HSE06 + spin-orbit coupling gives holes in La4PdO7 [C2/m, #12] a S at carrier concentration 1e+18 cm⁻³ and T = 600 K of 745 μV K⁻¹, a S at carrier concentration 1e+19 cm⁻³ and T = 600 K of 547 μV K⁻¹, a S at carrier concentration 1e+20 cm⁻³ and T = 600 K of 348 μV K⁻¹ and a S at carrier concentration 1e+21 cm⁻³ and T = 600 K of 151 μV K⁻¹.